{"formula": "trigonal Cr2TaWN4", "sg": "P3m1", "xc": "PET-OMat-S (machine-learned potential)", "formation energy [eV/atom]": -0.51}